1. gas-phase reaction Si(CH3)3(N(CH3)2) + Si(OCH3)(OSiH3)3 → Si(CH3)3(OCH3) + Si(OSiH3)3(N(CH3)2), second reactant: a molecular model of a methoxy group; surface modeled: silica: r²SCAN-D4//ωB97X-D3(BJ) (remark: not checked against measurements; part of the path wasn't followed, so the barrier may be higher) activation enthalpy ΔH‡ at 298 K for the singlet pathway from isolated reactants 64.1 kJ mol⁻¹
2. the gas-phase reaction SiCl3(NHEt) → SiCl3(NH2) + C2H4: CCSD(T)//PBE0-D3(BJ) (remark: not checked against measurements) single-step enthalpy barrier at 298 K 309.9 kJ mol⁻¹
3. gas-phase reaction SiH3Me + NH3 → SiH3(NH2) + CH4: CCSD(T)//PBE0-D3(BJ) (remark: not checked against measurements; the barrier from the reactants' complex may be much higher) one-step activation enthalpy at 298 K relative to the separated reactants 212.7 kJ mol⁻¹
4. gas-phase formation of MoO(SiHCl<sub>2</sub>)Cl<sub>3</sub> and HCl from MoOCl<sub>4</sub> and SiH<sub>2</sub>Cl<sub>2</sub> by silylation: CCSD(T)//ωB97X-D3(BJ) (ωB97X-V for some structures) (remark: not checked against measurements; its basis overbinds saddles with such heavy atoms, so the barrier is probably too low) activation enthalpy ΔH‡ at 298 K for the singlet pathway from isolated reactants 126.3 kJ mol⁻¹
5. gas-phase reaction BBr3 + NH3 → BBr2(NH2) + HBr: ωB97M-V//PBE0-D3(BJ) (remark: not checked against measurements; the barrier from the reactants' complex may be much higher) one-step activation enthalpy at 298 K relative to the separated reactants 0.7 kJ mol⁻¹, Δ‡G (one step, 298 K, 1 bar, from separated reactants) 44 kJ mol⁻¹, Δ‡G (one step, 500 K, 1 bar, from separated reactants) 74 kJ mol⁻¹, Δ‡G (one step, 700 K, 1 bar, from separated reactants) 105 kJ mol⁻¹
6. gas-phase reaction HfCp2Cl2 + SiH3NHSiH3 → Hf(N(SiH3)2)Cp2Cl + HCl, second reactant: a molecular model of an imide bridge; surface modeled: silicon nitride: PBE0-D3(BJ)//ωB97X-D3(BJ) (remark: not checked against measurements; the saddle lies below the separated products) activation enthalpy ΔH‡ at 298 K for the singlet pathway from isolated reactants 53.3 kJ mol⁻¹
7. gas-phase reaction Lu(NEt2)3 → LuH(NEt2)2 + EtN=CHMe: PBE0-D3(BJ) (remark: not checked against measurements; the saddle lies below the separated products) single-step enthalpy barrier at 298 K 86.8 kJ mol⁻¹, single-step entropy of activation, ΔS‡, at 298 K and 1 bar -7 J/(mol K)
8. the gas-phase reaction TaH(NMe2)4 → Ta(NMe2)3 + HNMe2: r²SCAN-D4//PBE0-D3(BJ) (remark: not checked against measurements; the saddle lies below the separated products) single-step enthalpy barrier at 298 K 202.7 kJ mol⁻¹
9. the gas-phase reaction Si(CH3)3(OCH3) + C6H5OH → Si(CH3)3(OC6H5) + CH3OH, second reactant: a molecular model of a phenolic hydroxyl; surface modeled: an oxidised carbon mask, or a resist: r²SCAN-D4//ωB97X-D3(BJ) (remark: not checked against measurements) activation enthalpy ΔH‡ at 298 K for the singlet pathway from isolated reactants 109.3 kJ mol⁻¹
10. gas-phase reaction Hf(MeCp)2Me(OMe) + HF → Hf(MeCp)2F(OMe) + CH4: PBE0-D3(BJ) (remark: not checked against measurements; the barrier from the reactants' complex may be much higher) one-step activation enthalpy at 298 K relative to the separated reactants 4.4 kJ mol⁻¹, Eyring activation entropy of one step at 298 K and 1 bar, with separated reactants as reference -158 J/(mol K)
11. gas-phase reaction of TiI4 with (CH3)2NNH2 to form Ti(CH3N(CH3)NH)I3 by proton transfer and HI elimination: PBE0-D3(BJ)//ωB97X-D3(BJ) (remark: the same calculation in ωB97M-V missed its lab check on activation energies; the saddle lies below the separated products) activation enthalpy ΔH‡ at 298 K for the singlet pathway from isolated reactants -15.3 kJ mol⁻¹
12. gas-phase abstraction CuCl + H → Cu + HCl: r²SCAN-D4//ωB97X-D3(BJ) (remark: the same calculation in ωB97M-V missed its lab check on activation energies; the saddle lies below the separated products) enthalpy of activation at 298 K (doublet pathway, from separated reactants) -76.4 kJ mol⁻¹
13. gas-phase reaction Si(OMe)4 + H2O → Si(OH)(OMe)3 + MeOH: CCSD(T)//PBE0-D3(BJ) (remark: not checked against measurements; the barrier from the reactants' complex may be much higher) one-step activation enthalpy at 298 K relative to the separated reactants 93.0 kJ mol⁻¹
14. gas-phase reaction Sc(NiPr2)3 → ScH(NiPr2)2 + iPrN=CMe2: ωB97M-V//PBE0-D3(BJ) (remark: not checked against measurements; the saddle lies below the separated products) single-step enthalpy barrier at 298 K 85.5 kJ mol⁻¹, activation Gibbs energy ΔG‡ at 298 K and 1 bar for a single step 85 kJ mol⁻¹, activation Gibbs energy ΔG‡ at 500 K and 1 bar for a single step 85 kJ mol⁻¹, activation Gibbs energy ΔG‡ at 700 K and 1 bar for a single step 85 kJ mol⁻¹
15. gas-phase reaction Ni(acac)2 → Ni(acac)(CH3) + CH3C(O)CHCO, acac: acetylacetonate: RPBE//PBE0-D3(BJ) (remark: the same calculation in ωB97M-V missed its lab check on main-group barriers; the saddle lies below the separated products; a ground state's spin is unsure; a bond opens before this saddle, over an unknown barrier; the products need a change of spin) single-step activation enthalpy at 298 K 169.8 kJ mol⁻¹
16. the gas-phase reaction MoOBr4 + H2 → Mo(O)HBr3 + HBr: ωB97M(2)//PBE0-D3(BJ) (remark: not checked against measurements) one-step activation enthalpy at 298 K relative to the separated reactants 119.1 kJ mol⁻¹